Simulation summary

Compound, Space group, Case, measured, Theory, Result
orthorhombic Bi2 Cd1 O6, Pmn2_1, -, -, r²SCAN, density 8.100 g/cm³; mean distance to the nearest neighbour 2.119 Å; lattice constant a 8.007 Å; lattice constant b 5.785 Å; lattice constant c 5.544 Å; mean distance from Cd to its 6 nearest neighbours 2.334 Å
wurtzite AlN(10-10), -, 10.8 Å thick, "AlN (P63mc): ionisation energy 9.5 eV (air-exposed epitaxial film, unchanged after sputter and anneal, synchrotron ARUPS)", RPBE, ionization energy 5.51 eV